First-principles data

[DFT (LDA)] NaZnSb (space group P4/nmm), neutral Zn_Na, referenced to the elemental phases, 24 atoms per supercell, biaxial ε∥ = -1.5% in (001) (remark: doubtful: it includes the strain energy of another functional's geometry): formation energy = 1.97 eV
[DFT-HSE06] Fe4CoNi3B4 (space group Amm2), neutral Ni-on-Fe antisite (next to 4 B, 1 Co, 3 Fe and 7 Ni), 36-atom cell, from the pure elements (remark: doubtful: it includes the strain energy of another functional's geometry): formation energy = -0.36 eV
[r2SCAN+D3(BJ)] Nb6MoSn (space group Pm-3), neutral Nb_Mo, pure-element reservoirs, 32-atom supercell: formation energy = 0.05 eV
[DFT-r2SCAN] YSc4InN6 (space group P-3m1), neutral v_N (next to 6 Sc), pure-element reservoirs, 36-atom supercell: formation energy = 3.75 eV
[DFT-PBEsol] BaMg4GeSi2 (space group P4/mmm), neutral Mg_Ge, pure-element reservoirs, 32-atom supercell: formation energy = 2.22 eV
[DFT-r2SCAN] Zr3TiN4 (space group Cmmm), neutral H interstitial, 32-atom cell, from the pure elements: formation energy = 1.42 eV
[MS1] Y3Ru2Al9 (space group Immm), neutral v_Ru, pure-element reservoirs, 28-atom supercell (remark: doubtful: it includes the strain energy of another functional's geometry): formation energy = 2.29 eV
[r2SCAN+rVV10] TiMo3S7Te (space group P3m1), neutral O_i, pure-element reservoirs, 36-atom supercell: formation energy = -2.70 eV
[DFT-PBEsol] Pb2Ti4O9F2 (space group C2/m), neutral v_Pb, pure-element reservoirs, 34-atom supercell (remark: doubtful: the cell isn't fully relaxed): formation energy = 4.66 eV
[DFT (LDA)] SnGe4Si (space group Cm), neutral Sn_Ge (site 8 of 8), pure-element reservoirs, 36-atom supercell: formation energy = 0.17 eV
[MACE-MPA-0+D3(BJ) (machine-learned potential)] In2Ga3AsSb4 (space group Cm), neutral v_Ga (site 3 of 3), pure-element reservoirs, 30-atom supercell: formation energy = 1.48 eV
[DFT-HSE06] Ta4CoP (space group I422), neutral v_P, pure-element reservoirs, 24-atom supercell (remark: doubtful: it includes the strain energy of another functional's geometry): formation energy = 6.29 eV
[DFT-r2SCAN] Ca2GaBi4 (space group I4/mmm), neutral Bi-on-Ca antisite, 28-atom cell, from the pure elements: formation energy = 2.88 eV
[DFT-PBEsol] Hf4NbN4 (space group I4/m), neutral H_i, pure-element reservoirs, 36-atom supercell: formation energy = -0.68 eV
[DFT-HSE06] Ta2Nb4As3P3 (space group Cm), neutral v_Nb (site 4 of 4), pure-element reservoirs, 36-atom supercell (remark: doubtful: it includes the strain energy of another functional's geometry): formation energy = 4.60 eV
[DFT-HSE06] Zr4InGe (space group P4/mcc), neutral v_Ge, pure-element reservoirs, 24-atom supercell (remark: doubtful: it includes the strain energy of another functional's geometry): formation energy = 3.61 eV
[WC] CdZn3Se2Te2 (space group R3m), neutral Te_Cd, pure-element reservoirs, 32-atom supercell (remark: doubtful: it includes the strain energy of another functional's geometry): formation energy = 2.56 eV
[DFT-PBEsol] BaIr2GaSn (space group P4/nmm), neutral v_Ga, pure-element reservoirs, 30-atom supercell: formation energy = 2.57 eV
[TPSS] In2GaAlN4 (space group P-42m), neutral v_Ga, pure-element reservoirs, 32-atom supercell (remark: doubtful: it includes the strain energy of another functional's geometry): formation energy = 7.05 eV
[SCAN+rVV10] Sc2IrPtIn4 (space group Amm2), neutral Ir-on-In antisite (12-fold site), 24-atom cell, from the pure elements (remark: doubtful: it includes the strain energy of another functional's geometry): formation energy = 1.01 eV
[DFT-HSE06] CsRbY2Se4 (space group P-6m2), neutral v_Se (site 2 of 2), pure-element reservoirs, 32-atom supercell (remark: doubtful: it includes the strain energy of another functional's geometry): formation energy = 4.91 eV
[N12] PdSi2P3 (space group Imm2), neutral Si_i, pure-element reservoirs, 30-atom supercell (remark: doubtful: it includes the strain energy of another functional's geometry): formation energy = 1.74 eV
[DFT-PBEsol] Fr2ScTlBr6 (space group Fm-3m), neutral Sc-on-Br antisite, 30-atom cell, from the pure elements: formation energy = 5.85 eV
[DFT-r2SCAN] LuSi2TaO8 (space group I-4m2), neutral O vacancy (site 2 of 2), 36-atom cell, from the pure elements: formation energy = 5.72 eV
[DFT-PBEsol] Hg2NiTeO6 (space group R-3), neutral v_Hg, pure-element reservoirs, 40-atom supercell (remark: not the ground state): formation energy = 2.02 eV
[DFT-PBEsol] HfZrTi3N5 (space group R3m), neutral Hf vacancy, 40-atom cell, from the pure elements: formation energy = 2.92 eV
[DFT-PBEsol] Y3Rh3In2 (space group P63/mcm), neutral In-on-Rh antisite, 32-atom cell, from the pure elements: formation energy = 1.21 eV
[r2SCAN+D3(BJ)+SOC] BaCaAu10 (space group Pmmm), neutral Au vacancy (site 1 of 5), 24-atom cell, from the pure elements (remark: doubtful: it includes the strain energy of another functional's geometry): formation energy = 0.87 eV
[BEEF-vdW] Ca4Bi6O13 (space group Amm2), neutral v_O (site 1 of 5), pure-element reservoirs, 46-atom supercell (remark: doubtful: it includes the strain energy of another functional's geometry): formation energy = 1.96 eV
[DFT-r2SCAN] Y5Ge3 (space group P63/mcm), neutral Y interstitial, 32-atom cell, Ge-rich: formation energy = 5.17 eV
[DFT-PBEsol] YMn2B2 (space group #139), neutral antisite Y on the Mn sublattice, 25-atom supercell, referenced to the pure elements: formation energy = 3.30 eV
[MACE-MPA-0 (machine-learned potential)] PbCdSe2 (space group R3m), neutral v_Cd, pure-element reservoirs, 28-atom supercell (remark: doubtful: it includes the strain energy of another functional's geometry): formation energy = 1.67 eV